Computed values

At the DFT-LDA level, wurtzite-type GaN with lanthanum substituted on 8.33% of the cation sites (single-domain (0001) epitaxial film, +3% biaxial strain, alloy modeled by one Ga44La4N48 SQS) (remark: not checked against measurements) shows an elastic stiffness C11 of 264 GPa, an elastic stiffness C12 of 94 GPa, an elastic stiffness C13 of 93 GPa, an elastic stiffness C33 of 299 GPa and an elastic stiffness C44 of 85 GPa.
According to r²SCAN, polar o-Hf0.5Zr0.5O2 with 6.25% of the cations replaced by Ga and 1.56% of the O sites left vacant as compensation ((111)-oriented film, ε = 0% (biaxial), one Hf15Zr15Ga2O63 special quasirandom structure, monodomain, x1 along the long cell axis, x3 along P referenced to fluorite) (remark: not checked against measurements) has an elastic stiffness C11 of 315 GPa, an elastic stiffness C22 of 387 GPa, an elastic stiffness C33 of 395 GPa, an elastic stiffness C23 of 131 GPa, an elastic stiffness C13 of 96 GPa and an elastic stiffness C12 of 123 GPa.
According to DFT-LDA, polar orthorhombic (Pca21) HfO2 with Ba on 3.12% of the cation sites and compensating vacancies on 1.56% of the O sites ((111) film at -2% biaxial strain, one quasi-random Hf31BaO63 cell, single domain, axis 1 the long one and 3 along the polarization as counted from fluorite) (remark: not checked against measurements) has an elastic stiffness C11 of 445 GPa, an elastic stiffness C22 of 387 GPa, an elastic stiffness C33 of 366 GPa, an elastic stiffness C23 of 130 GPa, an elastic stiffness C13 of 145 GPa and an elastic stiffness C12 of 184 GPa.
According to GGA-PBEsol, polar o-Hf0.5Zr0.5O2 with 6.25% of the cations replaced by Ti ((001)-oriented film, ε = -1% (biaxial), one Hf15Zr15Ti2O64 special quasirandom structure, monodomain, x1 along the long cell axis, x3 along P referenced to fluorite) (remark: not checked against measurements) has an elastic stiffness C11 of 399 GPa, an elastic stiffness C22 of 388 GPa, an elastic stiffness C33 of 387 GPa, an elastic stiffness C23 of 134 GPa, an elastic stiffness C13 of 120 GPa and an elastic stiffness C12 of 165 GPa.
At the r²SCAN level, Gd,Ta-codoped polar orthorhombic HfO2 (Pca2₁) with 3.12% Gd and 3.12% Ta on the cation sites (no applied stress, random alloy modelled by one Hf30GdTaO64 SQS, single-domain, axis convention: 1 the longest axis, 3 parallel to P on the fluorite-referenced branch) (remark: not checked against measurements) shows an elastic stiffness C11 of 373 GPa, an elastic stiffness C22 of 411 GPa, an elastic stiffness C33 of 401 GPa, an elastic stiffness C23 of 132 GPa, an elastic stiffness C13 of 108 GPa and an elastic stiffness C12 of 143 GPa.
At the r²SCAN level, wurtzite-type GaN with lanthanum substituted on 8.33% of the cation sites (zero external stress, random alloy modelled by one Ga44La4N48 SQS, no domain walls) (remark: not checked against measurements) shows an elastic stiffness C11 of 302 GPa, an elastic stiffness C12 of 127 GPa, an elastic stiffness C13 of 101 GPa, an elastic stiffness C33 of 332 GPa and an elastic stiffness C44 of 80 GPa.
At the GGA-PBEsol level, polar o-ZrO2 with 6.25% of the cations replaced by Ti ((111)-oriented film, ε = 0% (biaxial), one Zr30Ti2O64 special quasirandom structure, monodomain, x1 along the long cell axis, x3 along P referenced to fluorite) (remark: not checked against measurements) shows an elastic stiffness C11 of 318 GPa, an elastic stiffness C22 of 359 GPa, an elastic stiffness C33 of 351 GPa, an elastic stiffness C23 of 112 GPa, an elastic stiffness C13 of 87 GPa and an elastic stiffness C12 of 118 GPa.
According to HSE, Ga,Ta-codoped polar orthorhombic Hf0.5Zr0.5O2 (Pca2₁) with 3.12% Ga and 3.12% Ta on the cation sites (no applied stress, random alloy modelled by one Hf15Zr15GaTaO64 SQS, single-domain, axis convention: 1 the longest axis, 3 parallel to P on the fluorite-referenced branch) (remark: not checked against measurements) has an elastic stiffness C11 of 332 GPa, an elastic stiffness C22 of 404 GPa, an elastic stiffness C33 of 402 GPa, an elastic stiffness C23 of 130 GPa, an elastic stiffness C13 of 92 GPa and an elastic stiffness C12 of 125 GPa.
At the r²SCAN level, w-ZnO with 4.17% Se on the anion sublattice (relaxed lattice, Zn48O46Se2 simulation cell, single ferroelectric domain) (remark: not checked against measurements) shows an elastic stiffness C11 of 201 GPa, an elastic stiffness C12 of 121 GPa, an elastic stiffness C13 of 107 GPa, an elastic stiffness C33 of 218 GPa and an elastic stiffness C44 of 37 GPa.
At the DFT-LDA level, wurtzite AlN with Zn on 8.33% of the cation sites and Zr on 8.33% of the cation sites ((0001) film at +2% biaxial strain, one quasi-random Al40Zn4Zr4N48 cell, single domain) (remark: not checked against measurements) shows an elastic stiffness C11 of 325 GPa, an elastic stiffness C12 of 125 GPa, an elastic stiffness C13 of 119 GPa, an elastic stiffness C33 of 253 GPa and an elastic stiffness C44 of 109 GPa.
At the GGA-PBEsol level, orthorhombic Pca2₁ ZrO2 (film orientation (111), biaxial strain +2%, domain state: single, tensor axes: 1 = long axis, 3 = P direction from the fluorite reference) (remark: not checked against measurements) shows an elastic stiffness C11 of 297 GPa, an elastic stiffness C22 of 359 GPa, an elastic stiffness C33 of 357 GPa, an elastic stiffness C23 of 113 GPa, an elastic stiffness C13 of 83 GPa and an elastic stiffness C12 of 108 GPa.
According to GGA-PBEsol, wurtzite AlN doped with Hf (6.25% of cation sites), charge-compensated by cation vacancies (2.08% of cation sites) (zero external stress, random alloy modelled by one Al44Hf3N48 SQS, no domain walls) (remark: not checked against measurements) has an elastic stiffness C11 of 343 GPa, an elastic stiffness C12 of 135 GPa, an elastic stiffness C13 of 109 GPa, an elastic stiffness C33 of 298 GPa and an elastic stiffness C44 of 101 GPa.
According to r2SCAN+rVV10, wurtzite-type AlN with beryllium substituted on 25% and tin on 25% of the cation sites (zero external stress, random alloy modelled by one Al24Be12Sn12N48 SQS, no domain walls) (remark: not checked against measurements) has an elastic stiffness C11 of 324 GPa, an elastic stiffness C12 of 113 GPa, an elastic stiffness C13 of 105 GPa, an elastic stiffness C33 of 320 GPa and an elastic stiffness C44 of 98 GPa.
At the DFT-LDA level, wurtzite-type AlN with lanthanum substituted on 8.33% of the cation sites (single-domain (0001) epitaxial film, 0% biaxial strain, alloy modeled by one Al44La4N48 SQS) (remark: not checked against measurements) shows an elastic stiffness C11 of 328 GPa, an elastic stiffness C12 of 140 GPa, an elastic stiffness C13 of 114 GPa, an elastic stiffness C33 of 325 GPa and an elastic stiffness C44 of 92 GPa.
According to r²SCAN, O-doped wurtzite AlN with O on 6.25% of anion sites and charge-compensating vacancies on 2.08% of cation sites ((0001) film at +2% biaxial strain, Al47N45O3 cell, single domain) (remark: not checked against measurements) has an elastic stiffness C11 of 354 GPa, an elastic stiffness C12 of 105 GPa, an elastic stiffness C13 of 102 GPa, an elastic stiffness C33 of 308 GPa and an elastic stiffness C44 of 124 GPa.
According to r²SCAN, Lu,Nb-codoped polar orthorhombic ZrO2 (Pca2₁) with 6.25% Lu and 6.25% Nb on the cation sites (no applied stress, random alloy modelled by one Zr28Lu2Nb2O64 SQS, single-domain, axis convention: 1 the longest axis, 3 parallel to P on the fluorite-referenced branch) (remark: not checked against measurements) has an elastic stiffness C11 of 337 GPa, an elastic stiffness C22 of 378 GPa, an elastic stiffness C33 of 372 GPa, an elastic stiffness C23 of 123 GPa, an elastic stiffness C13 of 97 GPa and an elastic stiffness C12 of 127 GPa.
According to DFT-LDA, orthorhombic Pca2₁ Hf0.5Zr0.5O2 ((001)-oriented film, ε = -2% (biaxial), one Hf16Zr16O64 special quasirandom structure, monodomain, x1 along the long cell axis, x3 along P referenced to fluorite) (remark: not checked against measurements) has an elastic stiffness C11 of 479 GPa, an elastic stiffness C22 of 414 GPa, an elastic stiffness C33 of 425 GPa, an elastic stiffness C23 of 158 GPa, an elastic stiffness C13 of 158 GPa and an elastic stiffness C12 of 218 GPa.
According to r2SCAN+rVV10, polar o-ZrO2 with 6.25% of the cations replaced by Si ((111)-oriented film, ε = 0% (biaxial), one Zr30Si2O64 special quasirandom structure, monodomain, x1 along the long cell axis, x3 along P referenced to fluorite) (remark: not checked against measurements) has an elastic stiffness C11 of 313 GPa, an elastic stiffness C22 of 373 GPa, an elastic stiffness C33 of 381 GPa, an elastic stiffness C23 of 133 GPa, an elastic stiffness C13 of 104 GPa and an elastic stiffness C12 of 122 GPa.
According to DFT-LDA, wurtzite AlN with Zn on 16.7% of the cation sites and Si on 16.7% of the cation sites ((0001) film at +3% biaxial strain, one quasi-random Al32Zn8Si8N48 cell, single domain) (remark: not checked against measurements) has an elastic stiffness C11 of 325 GPa, an elastic stiffness C12 of 98 GPa, an elastic stiffness C13 of 106 GPa, an elastic stiffness C33 of 300 GPa and an elastic stiffness C44 of 113 GPa.
At the r2SCAN+rVV10 level, orthorhombic Pca2₁ HfO2 (film orientation (111), biaxial strain -1%, domain state: single, tensor axes: 1 = long axis, 3 = P direction from the fluorite reference) (remark: not checked against measurements) shows an elastic stiffness C11 of 442 GPa, an elastic stiffness C22 of 428 GPa, an elastic stiffness C33 of 411 GPa, an elastic stiffness C23 of 141 GPa, an elastic stiffness C13 of 134 GPa and an elastic stiffness C12 of 176 GPa.
At the GGA-PBEsol level, wurtzite GaN with substitutional Be (2.08% of cations) and substitutional O (2.08% of anions) (zero external stress, random alloy modelled by one Ga47BeN47O SQS, no domain walls) (remark: not checked against measurements) shows an elastic stiffness C11 of 334 GPa, an elastic stiffness C12 of 123 GPa, an elastic stiffness C13 of 91 GPa, an elastic stiffness C33 of 379 GPa and an elastic stiffness C44 of 90 GPa.
According to GGA-PBEsol, wurtzite GaN with B on 4.17% of the cation sites ((0001) film at +1% biaxial strain, one quasi-random Ga46B2N48 cell, single domain) (remark: not checked against measurements) has an elastic stiffness C11 of 335 GPa, an elastic stiffness C12 of 114 GPa, an elastic stiffness C13 of 90 GPa, an elastic stiffness C33 of 373 GPa and an elastic stiffness C44 of 96 GPa.
According to r2SCAN+rVV10, wurtzite-type AlN with zinc substituted on 8.33% and germanium on 8.33% of the cation sites (zero external stress, random alloy modelled by one Al40Zn4Ge4N48 SQS, no domain walls) (remark: not checked against measurements) has an elastic stiffness C11 of 389 GPa, an elastic stiffness C12 of 137 GPa, an elastic stiffness C13 of 105 GPa, an elastic stiffness C33 of 377 GPa and an elastic stiffness C44 of 113 GPa.
According to r²SCAN, wurtzite-type AlN with indium substituted on 4.17% and lanthanum on 4.17% of the cation sites (zero external stress, random alloy modelled by one Al44In2La2N48 SQS, no domain walls) (remark: not checked against measurements) has an elastic stiffness C11 of 357 GPa, an elastic stiffness C12 of 134 GPa, an elastic stiffness C13 of 106 GPa, an elastic stiffness C33 of 354 GPa and an elastic stiffness C44 of 104 GPa.
According to HSE, wurtzite-type AlN with gallium substituted on 16.7% and yttrium on 16.7% of the cation sites (zero external stress, random alloy modelled by one Al32Ga8Y8N48 SQS, no domain walls) (remark: not checked against measurements) has an elastic stiffness C11 of 309 GPa, an elastic stiffness C12 of 138 GPa, an elastic stiffness C13 of 116 GPa, an elastic stiffness C33 of 291 GPa and an elastic stiffness C44 of 93 GPa.
At the r²SCAN level, polar orthorhombic (Pca21) Hf0.5Zr0.5O2 with Sr on 6.25% of the cation sites and compensating vacancies on 3.12% of the O sites ((111) film at -2% biaxial strain, one quasi-random Hf15Zr15Sr2O62 cell, single domain, axis 1 the long one and 3 along the polarization as counted from fluorite) (remark: not checked against measurements) shows an elastic stiffness C11 of 369 GPa, an elastic stiffness C22 of 372 GPa, an elastic stiffness C33 of 375 GPa, an elastic stiffness C23 of 129 GPa, an elastic stiffness C13 of 127 GPa and an elastic stiffness C12 of 154 GPa.
At the HSE level, polar orthorhombic (Pca21) Hf0.5Zr0.5O2 with Er on 12.5% of the cation sites and compensating vacancies on 3.12% of the O sites (stress-free, one quasi-random Hf14Zr14Er4O62 cell, single domain, axis 1 the long one and 3 along the polarization as counted from fluorite) (remark: not checked against measurements) shows an elastic stiffness C11 of 318 GPa, an elastic stiffness C22 of 387 GPa, an elastic stiffness C33 of 391 GPa, an elastic stiffness C23 of 131 GPa, an elastic stiffness C13 of 102 GPa and an elastic stiffness C12 of 133 GPa.
At the r2SCAN+rVV10 level, wurtzite Al0.67Sc0.33N with Mg on 6.25% of the cation sites and compensating vacancies on 2.08% of the N sites (zero external stress, random alloy modelled by one Al29Sc16Mg3N47 SQS, no domain walls) (remark: not checked against measurements) shows an elastic stiffness C11 of 285 GPa, an elastic stiffness C12 of 142 GPa, an elastic stiffness C13 of 125 GPa, an elastic stiffness C33 of 181 GPa and an elastic stiffness C44 of 94 GPa.
At the GGA-PBEsol level, wurtzite-structure GaN ((0001) thin film under +3% epitaxial strain, equal biaxial, single domain) (remark: not checked against measurements) shows an elastic stiffness C11 of 292 GPa, an elastic stiffness C12 of 84 GPa, an elastic stiffness C13 of 81 GPa, an elastic stiffness C33 of 324 GPa and an elastic stiffness C44 of 95 GPa.
At the DFT-LDA level, wurtzite-type AlN with zinc substituted on 8.33% and titanium on 8.33% of the cation sites (single-domain (0001) epitaxial film, -1% biaxial strain, alloy modeled by one Al40Zn4Ti4N48 SQS) (remark: not checked against measurements) shows an elastic stiffness C11 of 379 GPa, an elastic stiffness C12 of 162 GPa, an elastic stiffness C13 of 125 GPa, an elastic stiffness C33 of 348 GPa and an elastic stiffness C44 of 99 GPa.
At the DFT-LDA level, wurtzite AlN with Sr on 12.5% of the cation sites and Si on 12.5% of the cation sites (stress-free, one quasi-random Al36Sr6Si6N48 cell, single domain) (remark: not checked against measurements) shows an elastic stiffness C11 of 302 GPa, an elastic stiffness C12 of 133 GPa, an elastic stiffness C13 of 105 GPa, an elastic stiffness C33 of 317 GPa and an elastic stiffness C44 of 87 GPa.
According to r2SCAN+rVV10, wurtzite AlN with Ca on 4.17% of the cation sites and Sn on 4.17% of the cation sites (stress-free, one quasi-random Al44Ca2Sn2N48 cell, single domain) (remark: not checked against measurements) has an elastic stiffness C11 of 372 GPa, an elastic stiffness C12 of 136 GPa, an elastic stiffness C13 of 110 GPa, an elastic stiffness C33 of 347 GPa and an elastic stiffness C44 of 110 GPa.